Computed values

Calculations on C$_{4}$N$_{5}$S$_{3}$ (P-1) (at 2 GPa) with r²SCAN+D3(BJ) yield a density of states within about 0.4 eV of the Fermi level of 0.161 states/eV per atom.
With optB88-vdW, we obtain for LaYRh$_{2}$In$_{4}$ (C2/m) (at 3 GPa) a density of states within about 0.4 eV of the Fermi level of 0.508 states/eV per atom.